Formula, Space group, Case, Theory, Remark, Result
rhombohedral Y4AuCu2Zn, R-3m, "Au-site Cd (CdAu), 1 in 4", PET-OMat-S (machine-learned potential), -, energy of substitution 1.28 eV
tetragonal Hf2Ni2GaSb, I-42d, -, r2SCAN, -, hole conductivity effective mass (directional harmonic mean) 0.533 m_0
orthorhombic Ir2Si, Pnma, "Si-site Cu (CuSi), 12.5% Cu", LDA, -, "near-Fermi-level density of states (DOS, window half-width ≈ 0.4 eV) 0.551 states/eV per atom"
tetragonal TaNb6, I4/mmm, "(1 0 0) surface plane, 4.9 Å film", HSE06, doubtful: it includes the strain energy of another functional's geometry, surface energy σ 2.36 J/m2
TaTi3Si2Ge2, Pmm2, "neutral Ta-on-Ge antisite (site 1 of 2), 32-atom cell", r2SCAN, -, "near-Fermi-level density of states (DOS, window half-width ≈ 0.4 eV) 0.595 states/eV per atom"
monoclinic Zr8CO3, C2/m, "neutral Zr vacancy defect (VZr) (site 1 of 3), 36-atom cell", r2SCAN, -, average outward relaxation of the first-neighbor shell around the defect 0.129 Å; max. displacement of host atoms 0.138 Å
orthorhombic La3Ag2NiGa2Sn, Amm2, -, HSE06, -, volume 23.3 A^3/atom
Cu2SiSSe2, Cmc21, "(100) surface, 17.0 Å film", r2SCAN, -, valence band maximum below the vacuum level 5.06 eV
tetragonal Sc2InN3, I4/mmm, -, HSE06, doubtful: two programs disagree under PBEsol, hole conductivity effective mass (directional harmonic mean) 0.462 m_0
orthorhombic La2AsSe, Pmmn, "As-site Ge (GeAs), 1 in 8", r2SCAN, -, lattice parameter a 4.358 Å; b lattice parameter 6.156 Å; c-axis lattice parameter 8.731 Å; mean distance between the dopant and its 6 nearest neighbours 3.036 Å; atomic volume change ΔΩ/Ω0 0.457 %
monoclinic Sn2BiSbTe5, Cm, "(0 1 0) surface plane, 9.3 Å film", TM, doubtful: it includes the strain energy of another functional's geometry, surface energy σ 0.29 J/m2
tetragonal SrLaRu2Ge2, P4mm, "Ge-site Ga (GaGe) (site 1 of 2), 1 in 8", AM05, doubtful: it includes the strain energy of another functional's geometry, energy of substitution 0.55 eV